First-principles data

DFT (PBEsol) run on Co3NiB2 (Fmm2), +1.5% [010] uniaxial strain finished: total magnetic moment per atom = 0.45 μB per atom